Calculated properties

We ran scalar-relativistic LDA on an isolated Ti⁰–La⁰ atom pair (lowest electronic state found, head-on collision, by centre-of-mass energy) (remark: not checked against measurements) and found that its r_min at 1000 eV is 0.609 Å and its r_min at 3000 eV is 0.4329 Å.
We ran LAK on r2SCAN geometries on a Zn atom (bonded to 4 O; 4.00 Å from the defect) (the higher in coupling of 2 such) at an O vacancy (charge 0; the missing O was bonded to 3 Ga; nearest metals Ga at 1.4 Å, Ga at 1.6 Å, Ga at 2.3 Å, Ga at 3.4 Å and Zn at 3.4 Å) in amorphous oxide of Ga and Zn in the atomic ratio 2:1 (remark: such values missed their lab check; a learned potential made the glass) and found that its C_Q(⁶⁷Zn) is -12.0 MHz.
We ran HSE06 on r2SCAN geometries on an In atom (bonded to 5 O; 3.99 Å from the defect) at an O vacancy holding two H (charge 0; as two H on metals; the missing O was bonded to 3 In and 1 Ga; nearest metals Ga at 1.9 Å, In at 2.3 Å, In at 2.3 Å, In at 2.4 Å and In at 3.5 Å) in amorphous In-Ga-Zn oxide (In:Ga:Zn = 5:1:3) (remark: such values missed their lab check, which had only other elements; a learned potential made the glass) and found that its ¹¹⁵In quadrupolar coupling constant C_Q is -185 MHz.
When Ni on Pd's site in free-standing monolayer PdS2 (pentagonal) is calculated with dielectric-dependent range-separated hybrid r2SCAN, the q at EF = E_VBM + Eg/2 is 0.00 e, the maximum stable defect charge q_max is 0.00 e and the q_min (stable charge states) is -1 e.
When Cu substituting for In (Cu_In) in bixbyite In2O3 [Ia-3] (S6-symmetric In site, charge +2, no free-carrier scattering, 1e20 defects/cm³) is calculated with HSE06 (partly with r2SCAN force constants) + T-matrix and Boltzmann transport (remark: the same calculation in r2SCAN missed its lab check on dopants that give free carriers; the defect's scattering is probably a little low), the LTC at 300 K with the defect modelled solely by changes in interatomic force constants is 11.7 W/m-K.
When a single C-for-Al substitution 4.9 Å under the mixed Al–Sc termination of Al3Sc(111) (C relaxes off the site) is calculated with BEEF-vdW on rescaled rev-vdW-DF2 geometries (remark: the same calculation in rev-vdW-DF2 missed its lab check on pure metals), the E_sub (C from CH4(g) − 2 H2(g), Al to Al(s)) is 3.50 eV.
When a N-site vacancy (V_N) in wurtzite AlN [P63mc] (charge +2, spin 1/2, about C3v symmetry, nucleus: Al with 3 N at 1.82 Å, 3.66 Å from the atom with the most spin) is calculated with HSE (remark: the isotropic part lacks core polarization), the isotropic component of the aluminum-27 hyperfine interaction is -8.17 MHz and the b(²⁷Al) = (A∥ − A_iso)/2 is 2.60 MHz.
When the gas-phase dissociative electron attachment e⁻ + GeCl(OEt) → Ge(OEt)⁻ + Cl is calculated with CCSD(T)//ωB97X-D3(BJ) (remark: not checked against measurements), the Eth (thermochemical, 0 K) is 3.60 eV.
When a 2-atom Mo cluster on hydroxylated monoclinic HfO2(-111), with 2.3 terminal OH and 2.3 bridging OH per nm² (unreacted with the surface) is calculated with rev-vdW-DF2 (remark: the same calculation in r2SCAN+rVV10 missed its lab check), the energy of the heaped or upright form less the flat-lying form is 1.26 eV.
When substitutional Al on the Si site at the (111) extrinsic stacking fault in cubic Si [Fd-3m] (charge 0, with its carrier, as in a heavily doped crystal, relative to its site in the bulk) is calculated with PBEsol on rescaled r2SCAN geometries (VASP) (remark: not checked against measurements), the relative energy of the site with local cubic stacking at a distance of 1.2 Å from the middle of the fault is -0.081 eV and the segregation energy in a hexagonally stacked layer 2.0 Å from the fault centre is -0.080 eV.
We ran B2GP-PLYP-D3(BJ)//ωB97X-D3(BJ) on the gas-phase dissociative ionization e⁻ + AlH3(thf) → AlH2(thf) + H⁺ + 2 e⁻ (thf: tetrahydrofuran) (remark: not checked against measurements) and found that its Eth (thermochemical, 0 K) is 17.21 eV.
When Gd,Ti-codoped t-ZrO2 (P42/nmc) with 12.5% Gd and 6.25% Ti on the cation sublattice and 3.12% of O sites vacant for charge compensation (stress-free, one quasi-random Zr26Gd4Ti2O62 cell) is calculated with r2SCAN+rVV10 (remark: the tetragonal cell is distorted, and is tetragonal only on average), the mass density ρ is 6.266 g/cc.
When the etch step *Cu + *I → CuI(g) (the Cu is an adatom, and takes I from the terrace) on Cu(100) with 1.0 I/nm² on the terrace (1.01 nm² cell) is calculated with r2SCAN+rVV10 (remark: not checked against measurements), the reaction energy to the separated products is 3.65 eV, the reaction energy excluding product desorption is 0.08 eV and the E_des(product) is 3.57 eV.
We ran optB86b-vdW on a 7-layer stack of WSe2 in AbA BcB CaC AbA BcB CaC AbA stacking (sites lettered from the bottom, anions in capitals) (remark: not checked against measurements) and found that its average electrostatic potential at the atoms of layer 2 relative to those of layer 1 (layers numbered from the bottom) is -41.0 mV, its average electrostatic potential at the atoms of layer 3 relative to those of layer 2 (layers numbered from the bottom) is -50.8 mV, its average electrostatic potential at the atoms of layer 4 relative to those of layer 3 (layers numbered from the bottom) is -50.8 mV, its average electrostatic potential at the atoms of layer 5 relative to those of layer 4 (layers numbered from the bottom) is -50.8 mV, its average electrostatic potential at the atoms of layer 6 relative to those of layer 5 (layers numbered from the bottom) is -50.9 mV and its average electrostatic potential at the atoms of layer 7 relative to those of layer 6 (layers numbered from the bottom) is -58.6 mV.
When C2/m β-Ga2O3 with 1.11% H substitution on the O sublattice (6.3×10²⁰ dopants/cm³) (periodic array of neutral dopants, site beside 3 Ga (1 of them tetrahedral), at the undoped r2SCAN lattice, site symmetry m, no spin-orbit coupling) is calculated with TASK on r2SCAN geometries (remark: not checked against measurements; another form is close in energy, and other methods may prefer it), the zone-folding-corrected Fermi velocity ratio vF(doped)/vF(undoped band) is 0.95, the retained spectral weight (unfolded band, Fermi surface) is 94 %, the relative H weight in the band's Fermi-surface states is 0.3 % and the Fermi-surface band character from the original atom on the dopant site, before substitution is 0.5 %.
When the gas-phase reaction Ir(acac)(C4H6) → Ir(C4H6) + acac (C4H6: butadiene, acac: acetylacetonato) is calculated with r2SCAN-D4//PBE0-D3(BJ) (remark: not checked against measurements), the BDE at 298 K is 494.7 kJ mol⁻¹.